First-principles data

ordered Ga1.5Al0.5BN3 (Amm2, no. 38), at 1 GPa
functional: rev-vdW-DF2
remark: doubtful
directionally averaged hole effective mass (harmonic mean): 0.598 m₀

ordered Cd0.25Hg0.5Zn0.25Te (Pmm2, no. 25)
functional: r²SCAN
directionally averaged hole effective mass (harmonic mean): 0.090 m₀

ordered Cd0.25Zn0.75O (Pm, no. 6), +3% biaxial strain in the (001) plane
functional: PBE
remark: doubtful: the gap is so narrow that the bands may be inverted
directionally averaged hole effective mass (harmonic mean): 0.173 m₀

MgCdPbGeO6 (R3)
functional: r²SCAN
directionally averaged hole effective mass (harmonic mean): 1.879 m₀

CdSnO3 (R32), +0.75% uniaxial strain along [1-100]
functional: PBEsol
remark: doubtful
directionally averaged hole effective mass (harmonic mean): 1.637 m₀

β-BiI (C2/m)
functional: revPBE+D3
directionally averaged hole effective mass (harmonic mean): 0.656 m₀

Y2Si3P4O3 (P-421m, no. 113)
functional: PBE
directionally averaged hole effective mass (harmonic mean): 0.860 m₀

Y5Al3N8 (C2/m)
functional: r²SCAN
directionally averaged hole effective mass (harmonic mean): 0.482 m₀